The (0 0 1) surface of ThOsIrAsP (space group P4/nmm, no. 129) was studied in PET-MAD, where its MLIP molecular adsorption energy of N2 (MLIP-relaxed structures) equals -1.87 eV.